Formula, Space group, Theory, Bulk modulus B_0 [GPa]
barium gallium oxide Ba3Ga4O9, P-1, r²SCAN, 77
Pb3GeS4, I4/mmm, r2SCAN+rVV10, 62
strontium molybdenum oxide Sr4MoO6, R-3c, r²SCAN, 103
lanthanum thallium carbide La3TlC, Pm-3m, r²SCAN, 59
Heusler Co2FeIn, Fm-3m, r²SCAN, 164
AgC2O2, P21/c, r2SCAN+rVV10, 43
strontium molybdenum oxide SrMo5O8, P21/c, r²SCAN, 185
barium mercury oxide BaHgO2, R-3m, r²SCAN, 52
YPdPb, P-62m, r²SCAN, 92
MgHg4S5, I-4, r2SCAN+rVV10, 61
scandium copper germanide ScCuGe, P-62m, r²SCAN, 114
RuBe4 intermetallic, I4/m, r²SCAN, 157